Simulation summary

Compound; Space group; Functional; Result
Tl₃PaSn₂S₆; C2/m, #12; r2SCAN+rVV10; "avg. Bader vol. (Tl) 30.2 Å³; avg. Bader vol. (Pa) 19.0 Å³; avg. Bader vol. (Sn) 22.3 Å³; avg. Bader vol. (S) 27.8 Å³"
half-Heusler UPtSn; -; r2SCAN; "avg. Bader vol. (U) 22.3 Å³; avg. Bader vol. (Pt) 26.2 Å³; avg. Bader vol. (Sn) 25.6 Å³"